Ba₄Ga₄SnSe₁₂ (No. 114), (100) slab, top layer Se, then Ga and BaSe, from the bulk band edges / r2SCAN+rVV10 / ionization potential (IP): 5.4 eV
cubic Hf3N4 (I-43d), (110) surface, ending in half a plane of Hf over HfN, from the bulk band edges / DFT (r2SCAN) / ionization potential (IP): 3.3 eV
WO₃ (No. 57), (001) slab, top layer half a plane of O, then WO₂, from the bulk band edges / DFT (r2SCAN) / ionization potential (IP): 7.9 eV
Ba₃CoNb₂O₉ (No. 164), (011̄2) slab, top layer half a plane of O, then BaNbO, from the bulk band edges / r2SCAN+U / ionization potential (IP): 5.1 eV
C₇H₅LaO₇S (No. 2), (100) slab, top layer H (out of 4 H), then H, O, O, O, C, 3 H (out of 4 H) and LaO, from the bulk band edges / r2SCAN+rVV10 / ionization potential (IP): 6.4 eV
Ag₃SbO₄ (No. 91), (100) slab, top layer Ag, then Ag and Sb, from the bulk band edges / DFT (r2SCAN) / ionization potential (IP): 5.7 eV
CoSnF6 (R-3), (0001) surface, ending in half a plane of Co over 3 F, from the bulk band edges / r2SCAN+U / ionization potential (IP): 9.0 eV
MnAl2Se3S (P1), (001) surface, ending in half a plane of Al over 2 Se, from the bulk band edges / DFT (r2SCAN) / ionization potential (IP): 7.3 eV
chalcopyrite BeSnAs₂, (101) slab, top layer Sn, then As, from the bulk band edges / hybrid DFT (HSE06) / ionization potential (IP): 5.2 eV
K₂PdSe₂ (No. 71), (001) slab, top layer K, then PdSe₂, from the bulk band edges / r2SCAN+rVV10 / ionization potential (IP): 2.6 eV
Y₂VO₅ (No. 15), (001) slab, top layer YO, then O, from the bulk band edges / hybrid DFT (HSE06) / ionization potential (IP): 4.6 eV
BaGa₄O₇ (No. 176), (101̄0) slab, top layer BaGa₂O₄, then Ga₄O₆, from the bulk band edges / hybrid DFT (HSE06) / ionization potential (IP): 7.3 eV
BaNd₂NiO₅ (No. 71), (011) slab, top layer half a plane of Ba, then O, from the bulk band edges / hybrid DFT (HSE06) (remark: 4f levels left out) / ionization potential (IP): 3.7 eV
BiScO₄ (No. 65), (311) slab, top layer O, then O and BiSc, from the bulk band edges / DFT (r2SCAN) / ionization potential (IP): 6.4 eV
Cu2AlBSe4 (I-4), (101) surface, ending in Se over B, Se and Al, from the bulk band edges / hybrid DFT (HSE06) / ionization potential (IP): 5.9 eV
La₂Te₄O₁₁ (No. 15), (201) slab, top layer O, then Te, from the bulk band edges / hybrid DFT (HSE06) / ionization potential (IP): 6.8 eV
ZnInGaTe3S (P1), (001) surface, ending in half a plane of Ga over Te, from the bulk band edges / hybrid DFT (HSE06) / ionization potential (IP): 6.0 eV
BaBi2O6 (Fddd), (111) surface, ending in O over Ba, from the bulk band edges / hybrid DFT (HSE06) / ionization potential (IP): 7.6 eV
Co₃(BO₃)₂ (No. 58), (011) slab, top layer O, then CoO, from the bulk band edges / hybrid DFT (HSE06) / ionization potential (IP): 6.7 eV
SrNi₂(AsO₄)₂ (No. 148), (011̄2) slab, top layer O, then Ni, from the bulk band edges / r2SCAN+U / ionization potential (IP): 7.2 eV
Sr₂MnO₄ (No. 139), (100) slab, top layer Sr₂MnO₄, then Sr₂MnO₄, from the bulk band edges / hybrid DFT (HSE06) / ionization potential (IP): 5.1 eV
TeOF2 (P21), (001) surface, ending in F over Te, from the bulk band edges / hybrid DFT (HSE06) / ionization potential (IP): 8.7 eV
UO₂(SeO₃) (No. 11), (101̄) slab, top layer 2 O, then O₂Se, from the bulk band edges / r2SCAN+rVV10 / ionization potential (IP): 8.3 eV
LaScTeO6 (P-31c), (10-10) surface, ending in Sc (out of ScTe) over 2 O, 2 O, Te (out of ScTe) and 2 O, from the bulk band edges / DFT (r2SCAN) / ionization potential (IP): 6.1 eV